Calculated properties

Formula & System & Functional & Remark & Result \\
\hline
h-BN-like layered hexagonal ZnS (layers held flat) & under no external stress & r2SCAN meta-GGA & - & a-axis lattice parameter 3.945 Å; cell length c 5.898 Å \\
perovskite compound NaTaO3 & Pnma phase, (110) film biaxially strained by -2%, pseudocubic setting with a ≤ b & DFT (PBEsol) & not checked against measurements & cell length a 3.881 Å; cell length b 3.881 Å; unit-cell dimension c 3.813 Å; formula unit volume V_fu 57.38 Å^3; ⟨B–X–B⟩ angle (B = octahedral cation, X = bridging anion) 155.3 degrees; largest absolute difference between a cell angle and 90° 2.0 degrees \\
Li+Hf co-substituted rocksalt GaN (cation-site fractions: 12.5% Li, 25% Hf) & cell and ions relaxed to zero stress, single Ga30Hf12Li6N48 SQS cell & DFT (PBEsol) & not checked against measurements & a-axis lattice parameter 4.373 Å \\
layered hexagonal AlN co-doped with 8.33 cat% Ca and 8.33 cat% Zr, held flat & epitaxially strained to the (0001) plane of the wurtzite phase at +3% biaxial strain, single Al40Ca4Zr4N48 SQS & r2SCAN+rVV10 & not checked against measurements & a-axis lattice parameter 3.303 Å; cell length c 4.405 Å \\
zinc blende Al0.67Sc0.33N co-doped with 4.17% Zn and 4.17% Si on the cation sites & cell and ions relaxed to zero stress, single Al28Sc16Si2Zn2N48 SQS cell & DFT-LDA & not checked against measurements & a-axis lattice parameter 4.493 Å \\
Li+Ti co-substituted rocksalt GaN (cation-site fractions: 8.33% Li, 16.7% Ti) & cell and ions relaxed to zero stress, single Ga36Ti8Li4N48 SQS cell & r2SCAN+rVV10 & not checked against measurements & a-axis lattice parameter 4.222 Å \\
Be+Zr co-substituted rocksalt AlN (cation-site fractions: 12.5% Be, 12.5% Zr) & cell and ions relaxed to zero stress, single Al36Be6Zr6N48 SQS cell & DFT-LDA & not checked against measurements & a-axis lattice parameter 4.101 Å \\
perovskite-type BaZrO3 incorporating 1 In on the Zr sublattice and 1 H in the interstices per 8 formula units & lowest-energy configuration found, zero stress, space group Pm, pseudocubic axes with a ≤ b ≤ c & DFT (PBEsol) & not checked against measurements & cell length a 4.162 Å; cell length b 4.196 Å; unit-cell dimension c 4.207 Å; formula unit volume V_fu 73.46 Å^3; ⟨B–X–B⟩ angle (B = octahedral cation, X = bridging anion) 170.5 degrees; largest absolute difference between a cell angle and 90° 0.4 degrees \\